Within r²SCAN, a free-standing 1.23 nm thick (11-20) film of Cu2Al3 in P-3m1 (6 atomic layers, 300 K, current along [0001]) (remark: not checked against measurements) is found to have a width-normalized ballistic conductance at ΔE$_F$ = -0.2 eV of 8.00 G₀/nm, a width-normalized ballistic conductance at ΔE$_F$ = -0.1 eV of 8.29 G₀/nm, a width-normalized ballistic conductance at ΔE$_F$ = +0.1 eV of 8.01 G₀/nm and a width-normalized ballistic conductance at ΔE$_F$ = +0.2 eV of 8.11 G₀/nm.

A free-standing 1.09 nm thick (112) film of NbP in I41md (10 atomic layers, unlike faces with the top one Nb-terminated, with 3.4 N atoms/nm² adsorbed in an ordered layer on the top face, 300 K, current along [1-10]) was studied in RPBE on rescaled r²SCAN geometries (remark: not checked against measurements; functionals differ widely on its moments), where its width-normalized ballistic conductance at ΔE$_F$ = -0.2 eV equals 1.46 G₀/nm, its width-normalized ballistic conductance at ΔE$_F$ = -0.1 eV equals 1.67 G₀/nm, its width-normalized ballistic conductance at ΔE$_F$ = +0.1 eV equals 3.01 G₀/nm and its width-normalized ballistic conductance at ΔE$_F$ = +0.2 eV equals 3.13 G₀/nm.

Within PBEsol on rescaled r²SCAN geometries, a freestanding 3.96 nm thick membrane with (010) surface orientation, made of zirconium disilicide in Cmcm, No. 63 (atomic layers: 26, termination: Si on Zr (both faces), unrelaxed first interlayer spacing: 2.14 Å, temperature: 300 K, current direction: [001]) (remark: not checked against measurements) is found to have a ballistic-limit G/W of 19.8 G₀/nm, a ballistic conductance per unit cross-sectional area of 0.389 ×10¹⁵ S/m², an area-normalized ballistic conductance relative to bulk of 1.03 and a conductivity ratio σ/σ$_{bulk}$ assuming equal, constant relaxation times of 0.902.

Within PBEsol on rescaled r²SCAN geometries, a freestanding 0.69 nm thick membrane with (111) surface orientation, made of aluminum in Fm$\bar{3}$m, No. 225 (3-layer slab at 300 K, current in the [10$\bar{1}$] direction) (remark: not checked against measurements) is found to have a width-normalized ballistic conductance at ΔE$_F$ = -0.1 eV of 11.3 G₀/nm.

A freestanding 1.73 nm thick membrane with (111) surface orientation, made of purple plague in Fm$\bar{3}$m, No. 225 (atomic layers: 15, termination: Al on Au (both faces), unrelaxed first interlayer spacing: 0.87 Å, temperature: 300 K, current direction: [1$\bar{2}$1]) was studied in PBEsol + non-self-consistent spin-orbit coupling on rescaled r²SCAN geometries (remark: not checked against measurements), where its width-normalized ballistic conductance at ΔE$_F$ = -0.2 eV equals 12.7 G₀/nm, its width-normalized ballistic conductance at ΔE$_F$ = -0.1 eV equals 13.1 G₀/nm, its width-normalized ballistic conductance at ΔE$_F$ = +0.1 eV equals 11.8 G₀/nm and its width-normalized ballistic conductance at ΔE$_F$ = +0.2 eV equals 11.7 G₀/nm.

A freestanding 2.94 nm thick membrane with (100) surface orientation, made of nickel in Fm$\bar{3}$m, No. 225 (17-layer slab at 300 K, current in the [011] direction) was studied in r²SCAN on rescaled PBEsol geometries (remark: not checked against measurements), where its width-normalized ballistic conductance at ΔE$_F$ = -0.2 eV equals 55.0 G₀/nm, its width-normalized ballistic conductance at ΔE$_F$ = -0.1 eV equals 55.8 G₀/nm, its width-normalized ballistic conductance at ΔE$_F$ = +0.1 eV equals 62.1 G₀/nm and its width-normalized ballistic conductance at ΔE$_F$ = +0.2 eV equals 60.4 G₀/nm.

Within PBEsol + non-self-consistent spin-orbit coupling on rescaled r²SCAN geometries, a free-standing 1.34 nm thick (100) film of TaC in Fm-3m (6 atomic layers, 300 K, current along [001]) (remark: not checked against measurements) is found to have a width-normalized ballistic conductance at ΔE$_F$ = -0.2 eV of 13.8 G₀/nm, a width-normalized ballistic conductance at ΔE$_F$ = -0.1 eV of 14.3 G₀/nm, a width-normalized ballistic conductance at ΔE$_F$ = +0.1 eV of 14.8 G₀/nm and a width-normalized ballistic conductance at ΔE$_F$ = +0.2 eV of 16.0 G₀/nm.

A freestanding 2.96 nm thick membrane with (101) surface orientation, made of Al$_3$Hf in I4/mmm, No. 139 (D0₂₂ structure, 33 atomic layers, Al-terminated on both faces with the cut 0.90 Å above the next Al layer, 300 K, current along [010]) was studied in r²SCAN (remark: not checked against measurements; partly reconstructed from the ideal cut), where its ballistic-limit G/W equals 15.9 G₀/nm, its ballistic conductance per unit cross-sectional area equals 0.418 ×10¹⁵ S/m², its area-normalized ballistic conductance relative to bulk equals 0.802 and its conductivity ratio σ/σ$_{bulk}$ assuming equal, constant relaxation times equals 0.680.

Within PBEsol + non-self-consistent spin-orbit coupling on rescaled r²SCAN geometries, a free-standing 1.14 nm thick (001) film of TaP in I41md (8 atomic layers, unlike faces with the top one Ta-terminated, with 9 N atoms/nm² adsorbed in an ordered layer on the top face, 300 K, current along the more conductive in-plane <100> axis) (remark: not checked against measurements) is found to have a ballistic-limit G/W of 6.02 G₀/nm, a ballistic conductance per unit cross-sectional area of 0.411 ×10¹⁵ S/m², an area-normalized ballistic conductance relative to bulk of 11.5 and a conductivity ratio σ/σ$_{bulk}$ assuming equal, constant relaxation times of 10.8.

Within r²SCAN, a free-standing 0.76 nm thick (111) film of CoSi in P213 (12 atomic layers, unlike faces with the top one Co-terminated and cut 0.71 Å above the next Si layer, with 3 N atoms/nm² adsorbed in an ordered layer on the top face, 300 K, current along [10-1]) (remark: not checked against measurements; magnetic here, unlike the bulk, perhaps spuriously; functionals differ widely on its moments) is found to have a width-normalized ballistic conductance at ΔE$_F$ = -0.2 eV of 1.83 G₀/nm, a width-normalized ballistic conductance at ΔE$_F$ = -0.1 eV of 1.18 G₀/nm, a width-normalized ballistic conductance at ΔE$_F$ = +0.1 eV of 1.47 G₀/nm and a width-normalized ballistic conductance at ΔE$_F$ = +0.2 eV of 1.25 G₀/nm.

Within RPBE on rescaled r²SCAN geometries, a freestanding 1.86 nm thick membrane with (100) surface orientation, made of ScAl in Pm$\bar{3}$m, No. 221 (11 atomic layers, Al-terminated on both sides, T = 300 K, transport along [010]) (remark: not checked against measurements) is found to have a width-normalized ballistic conductance at ΔE$_F$ = -0.2 eV of 10.3 G₀/nm, a width-normalized ballistic conductance at ΔE$_F$ = -0.1 eV of 9.92 G₀/nm, a width-normalized ballistic conductance at ΔE$_F$ = +0.1 eV of 8.51 G₀/nm and a width-normalized ballistic conductance at ΔE$_F$ = +0.2 eV of 8.95 G₀/nm.

A free-standing 1.17 nm thick (01-11) film of Ta2N in P-3m1 (15 atomic layers, both faces Ta-terminated and cut 0.18 Å above the next N layer, 300 K, current along [11-2-3]) was studied in RPBE on rescaled r²SCAN geometries (remark: not checked against measurements), where its ballistic-limit G/W equals 8.59 G₀/nm, its ballistic conductance per unit cross-sectional area equals 0.564 ×10¹⁵ S/m², its area-normalized ballistic conductance relative to bulk equals 0.673 and its conductivity ratio σ/σ$_{bulk}$ assuming equal, constant relaxation times equals 0.363.

Within r²SCAN, a freestanding 1.24 nm thick membrane with (010) surface orientation, made of titanium disilicide in Fddd, No. 70 (18-atomic-layer slab, a shortest and c longest, Si termination on both sides, each cut 0.72 Å above the next Ti plane, ordered N overlayer adsorbed on the top side at a coverage of 4.9 atoms nm⁻², T = 300 K, I ∥ [100]) (remark: not checked against measurements; partly reconstructed from the ideal cut) is found to have a ballistic-limit G/W of 6.85 G₀/nm, a ballistic conductance per unit cross-sectional area of 0.430 ×10¹⁵ S/m², an area-normalized ballistic conductance relative to bulk of 0.642, a conductivity ratio σ/σ$_{bulk}$ assuming equal, constant relaxation times of 0.447 and a fraction of the adsorbate-free film's ballistic conductance along the same lattice direction of 0.742.

A free-standing 1.13 nm thick (111) film of Pt in Fm-3m (5 atomic layers, with 7.5 N atoms/nm² adsorbed in an ordered layer on the top face, 300 K, current along [10-1]) was studied in r²SCAN on rescaled PBEsol geometries (remark: not checked against measurements), where its ballistic-limit G/W equals 17.6 G₀/nm, its ballistic conductance per unit cross-sectional area equals 1.20 ×10¹⁵ S/m², its area-normalized ballistic conductance relative to bulk equals 0.588, its conductivity ratio σ/σ$_{bulk}$ assuming equal, constant relaxation times equals 0.382 and its fraction of the adsorbate-free film's ballistic conductance along the same lattice direction equals 0.647.

Within RPBE on rescaled r²SCAN geometries, a freestanding 2.99 nm thick membrane with (0001) surface orientation, made of ruthenium in P6$_3$/mmc, No. 194 (thickness: 14 atomic layers, top-side adsorbate: ordered H at 7.9 atoms/nm², temperature: 300 K, transport direction: [11$\bar{2}$0]) (remark: not checked against measurements) is found to have a width-normalized ballistic conductance at ΔE$_F$ = -0.2 eV of 48.8 G₀/nm, a width-normalized ballistic conductance at ΔE$_F$ = -0.1 eV of 50.6 G₀/nm, a width-normalized ballistic conductance at ΔE$_F$ = +0.1 eV of 54.5 G₀/nm and a width-normalized ballistic conductance at ΔE$_F$ = +0.2 eV of 55.2 G₀/nm.

A freestanding 0.46 nm thick membrane with (0001) surface orientation, made of titanium in P6$_3$/mmc, No. 194 (2-layer slab at 300 K, current in the [1$\bar{1}$00] direction) was studied in RPBE on rescaled r²SCAN geometries (remark: not checked against measurements), where its width-normalized ballistic conductance at ΔE$_F$ = -0.2 eV equals 4.60 G₀/nm, its width-normalized ballistic conductance at ΔE$_F$ = -0.1 eV equals 4.24 G₀/nm, its width-normalized ballistic conductance at ΔE$_F$ = +0.1 eV equals 3.48 G₀/nm and its width-normalized ballistic conductance at ΔE$_F$ = +0.2 eV equals 4.91 G₀/nm.

Within RPBE on rescaled r²SCAN geometries, a freestanding 3.11 nm thick membrane with (110) surface orientation, made of copper dialuminide in I4/mcm, No. 140 (29-layer slab, Al-terminated on both sides, outermost Al–Al interlayer spacing 1.35 Å before relaxation, ordered F adlayer on the top surface at 4.9 atoms/nm², transport along [1$\bar{1}$$\bar{1}$] at 300 K) (remark: not checked against measurements) is found to have a width-normalized ballistic conductance at ΔE$_F$ = -0.2 eV of 27.2 G₀/nm, a width-normalized ballistic conductance at ΔE$_F$ = -0.1 eV of 27.9 G₀/nm, a width-normalized ballistic conductance at ΔE$_F$ = +0.1 eV of 27.8 G₀/nm and a width-normalized ballistic conductance at ΔE$_F$ = +0.2 eV of 26.6 G₀/nm.

Within PBEsol on rescaled r²SCAN geometries, a freestanding 0.91 nm thick membrane with (112) surface orientation, made of titanium trialuminide in I4/mmm, No. 139 (TiAl3-type structure, 4 atomic layers, 300 K, conduction along [1$\bar{1}$0]) (remark: not checked against measurements; functionals differ widely on its moments) is found to have a width-normalized ballistic conductance at ΔE$_F$ = -0.2 eV of 6.41 G₀/nm, a width-normalized ballistic conductance at ΔE$_F$ = -0.1 eV of 5.41 G₀/nm, a width-normalized ballistic conductance at ΔE$_F$ = +0.1 eV of 4.15 G₀/nm and a width-normalized ballistic conductance at ΔE$_F$ = +0.2 eV of 4.49 G₀/nm.

Within r²SCAN, a freestanding 0.83 nm thick membrane with (110) surface orientation, made of platinum dialuminide in Fm$\bar{3}$m, No. 225 (4-layer slab at 300 K, current in the [001] direction) (remark: not checked against measurements) is found to have a width-normalized ballistic conductance at ΔE$_F$ = -0.2 eV of 7.06 G₀/nm, a width-normalized ballistic conductance at ΔE$_F$ = -0.1 eV of 7.27 G₀/nm, a width-normalized ballistic conductance at ΔE$_F$ = +0.1 eV of 6.06 G₀/nm and a width-normalized ballistic conductance at ΔE$_F$ = +0.2 eV of 6.97 G₀/nm.

Within PBEsol on rescaled r²SCAN geometries, a free-standing 2.97 nm thick (110) film of OsAl in Pm-3m (14 atomic layers, 300 K, current along [001]) (remark: not checked against measurements) is found to have a ballistic-limit G/W of 45.3 G₀/nm, a ballistic conductance per unit cross-sectional area of 1.18 ×10¹⁵ S/m², an area-normalized ballistic conductance relative to bulk of 0.936 and a conductivity ratio σ/σ$_{bulk}$ assuming equal, constant relaxation times of 0.782.

Within RPBE on rescaled r²SCAN geometries, a freestanding 1.18 nm thick membrane with (111) surface orientation, made of molybdenum in Im$\bar{3}$m, No. 229 (thickness: 13 atomic layers, top-side adsorbate: ordered Cl at 5.8 atoms/nm², temperature: 300 K, transport direction: [10$\bar{1}$]) (remark: not checked against measurements) is found to have a width-normalized ballistic conductance at ΔE$_F$ = -0.2 eV of 6.32 G₀/nm, a width-normalized ballistic conductance at ΔE$_F$ = -0.1 eV of 6.69 G₀/nm, a width-normalized ballistic conductance at ΔE$_F$ = +0.1 eV of 6.10 G₀/nm and a width-normalized ballistic conductance at ΔE$_F$ = +0.2 eV of 4.18 G₀/nm.

Within RPBE on rescaled r²SCAN geometries, a freestanding 2.43 nm thick membrane with (010) surface orientation, made of hafnium disilicide in Cmcm, No. 63 (atomic layers: 16, termination: Si on Hf (both faces), unrelaxed first interlayer spacing: 2.10 Å, temperature: 300 K, current direction: [100]) (remark: not checked against measurements) is found to have a width-normalized ballistic conductance at ΔE$_F$ = -0.2 eV of 14.4 G₀/nm, a width-normalized ballistic conductance at ΔE$_F$ = -0.1 eV of 14.0 G₀/nm, a width-normalized ballistic conductance at ΔE$_F$ = +0.1 eV of 12.8 G₀/nm and a width-normalized ballistic conductance at ΔE$_F$ = +0.2 eV of 13.3 G₀/nm.

Within r²SCAN, a free-standing 0.64 nm thick (010) film of Cu3Al in Pmmn (with the a axis shorter than b, 5 atomic layers, both faces Al/Cu-terminated, 300 K, current along [001]) (remark: not checked against measurements) is found to have a ballistic-limit G/W of 7.80 G₀/nm, a ballistic conductance per unit cross-sectional area of 0.941 ×10¹⁵ S/m², an area-normalized ballistic conductance relative to bulk of 0.997 and a conductivity ratio σ/σ$_{bulk}$ assuming equal, constant relaxation times of 0.915.

Within r²SCAN, a free-standing 1.31 nm thick (110) film of Ru2Al3 in I4/mmm (6 atomic layers, 300 K, current along [1-10]) (remark: not checked against measurements) is found to have a ballistic-limit G/W of 8.36 G₀/nm, a ballistic conductance per unit cross-sectional area of 0.496 ×10¹⁵ S/m², an area-normalized ballistic conductance relative to bulk of 0.966 and a conductivity ratio σ/σ$_{bulk}$ assuming equal, constant relaxation times of 0.633.

Within PBEsol + non-self-consistent spin-orbit coupling on rescaled r²SCAN geometries, a freestanding 3.14 nm thick membrane with (001) surface orientation, made of iridium monosilicide in Pnma, No. 62 (atomic layers: 40, termination: Si on Ir (both faces), unrelaxed first interlayer spacing: 0.89 Å, temperature: 300 K, current direction: [010]) (remark: not checked against measurements) is found to have a ballistic-limit G/W of 26.2 G₀/nm, a ballistic conductance per unit cross-sectional area of 0.650 ×10¹⁵ S/m², an area-normalized ballistic conductance relative to bulk of 0.956 and a conductivity ratio σ/σ$_{bulk}$ assuming equal, constant relaxation times of 0.829.

A free-standing 1.3 nm thick (110) film of Al3Sc in Pm-3m (9 atomic layers, both faces Al-terminated, with 4.2 O atoms/nm² adsorbed in an ordered layer on the top face, 300 K, current along [1-10]) was studied in RPBE on rescaled r²SCAN geometries (remark: not checked against measurements), where its ballistic-limit G/W equals 5.95 G₀/nm, its ballistic conductance per unit cross-sectional area equals 0.350 ×10¹⁵ S/m², its area-normalized ballistic conductance relative to bulk equals 0.624, its conductivity ratio σ/σ$_{bulk}$ assuming equal, constant relaxation times equals 0.292 and its fraction of the adsorbate-free film's ballistic conductance along the same lattice direction equals 0.820.

A freestanding 2.92 nm thick membrane with (111) surface orientation, made of tantalum nitride in Fm$\bar{3}$m, No. 225 (23 atomic layers, Ta-terminated on both sides, T = 300 K, transport along [1$\bar{2}$1]) was studied in r²SCAN (remark: not checked against measurements), where its ballistic-limit G/W equals 34.8 G₀/nm, its ballistic conductance per unit cross-sectional area equals 0.923 ×10¹⁵ S/m², its area-normalized ballistic conductance relative to bulk equals 0.558 and its conductivity ratio σ/σ$_{bulk}$ assuming equal, constant relaxation times equals 0.396.

A freestanding 2.98 nm thick membrane with (10$\bar{1}$0) surface orientation, made of cobalt in P6$_3$/mmc, No. 194 (28 atomic layers, both surfaces Co-terminated and cleaved 0.71 Å above the next layer, T = 300 K, transport along [1$\bar{2}$10]) was studied in r²SCAN on rescaled PBEsol geometries (remark: not checked against measurements; a lower magnetic state may have been missed), where its width-normalized ballistic conductance at ΔE$_F$ = -0.2 eV equals 38.6 G₀/nm, its width-normalized ballistic conductance at ΔE$_F$ = -0.1 eV equals 40.1 G₀/nm, its width-normalized ballistic conductance at ΔE$_F$ = +0.1 eV equals 42.6 G₀/nm and its width-normalized ballistic conductance at ΔE$_F$ = +0.2 eV equals 43.7 G₀/nm.

Within r²SCAN, a free-standing 1.17 nm thick (001) film of TaAs in I41md (8 atomic layers, unlike faces with the top one Ta-terminated, with 8.4 O atoms/nm² adsorbed in an ordered layer on the top face, 300 K, current along the less conductive in-plane <100> axis) (remark: not checked against measurements) is found to have a width-normalized ballistic conductance at ΔE$_F$ = -0.2 eV of 5.93 G₀/nm, a width-normalized ballistic conductance at ΔE$_F$ = -0.1 eV of 5.24 G₀/nm, a width-normalized ballistic conductance at ΔE$_F$ = +0.1 eV of 3.65 G₀/nm and a width-normalized ballistic conductance at ΔE$_F$ = +0.2 eV of 3.54 G₀/nm.

A freestanding 0.74 nm thick membrane with (111) surface orientation, made of trimolybdenum silicide in Pm$\bar{3}$n, No. 223 (11 atomic layers, Si-terminated on both sides, T = 300 K, transport along [10$\bar{1}$]) was studied in PBEsol + non-self-consistent spin-orbit coupling on rescaled r²SCAN geometries (remark: not checked against measurements), where its width-normalized ballistic conductance at ΔE$_F$ = -0.2 eV equals 3.32 G₀/nm, its width-normalized ballistic conductance at ΔE$_F$ = -0.1 eV equals 2.82 G₀/nm, its width-normalized ballistic conductance at ΔE$_F$ = +0.1 eV equals 2.08 G₀/nm and its width-normalized ballistic conductance at ΔE$_F$ = +0.2 eV equals 2.05 G₀/nm.

A freestanding 0.71 nm thick membrane with (111) surface orientation, made of silver in Fm$\bar{3}$m, No. 225 (thickness: 3 atomic layers, top-side adsorbate: ordered N at 6.9 atoms/nm², temperature: 300 K, transport direction: [10$\bar{1}$]) was studied in PBEsol on rescaled r²SCAN geometries (remark: not checked against measurements), where its ballistic-limit G/W equals 4.44 G₀/nm, its ballistic conductance per unit cross-sectional area equals 0.490 ×10¹⁵ S/m², its area-normalized ballistic conductance relative to bulk equals 0.530, its conductivity ratio σ/σ$_{bulk}$ assuming equal, constant relaxation times equals 0.279 and its fraction of the adsorbate-free film's ballistic conductance along the same lattice direction equals 0.504.

A free-standing 0.21 nm thick (11-20) film of Al3Ir in P63/mmc (1 atomic layer, 300 K, current along [1-100]) was studied in PBEsol on rescaled r²SCAN geometries (remark: not checked against measurements; partly reconstructed from the ideal cut), where its ballistic-limit G/W equals 2.69 G₀/nm, its ballistic conductance per unit cross-sectional area equals 0.978 ×10¹⁵ S/m², its area-normalized ballistic conductance relative to bulk equals 3.70 and its conductivity ratio σ/σ$_{bulk}$ assuming equal, constant relaxation times equals 3.17.